Computed values

At the RPBE level, Cl substituting for Si at the (111) twin boundary in MnP-type NiSi (one solute atom per 1.14 nm²) (remark: not checked against measurements) shows a minimum segregation energy over all sites, relative to a substitutional site in bulk NiSi (negative if bound) of -0.60 eV. At the r2SCAN+rVV10 level, Cl substituting for Si at the coincidence interface of Pnma NiSi(010) with two sheets of graphene (substituting for Si 0.9 Å from the interface plane, one solute atom per 1.13 nm², matched at 4:21 surface cells, rotated by 12.6°, graphene strained by 2.4% and 1%) (remark: not checked against measurements; an idealized interface, with no sites tried inside the graphene) shows a segregation energy from substitutional solution in the NiSi bulk (negative when the solute is bound) of -2.98 eV.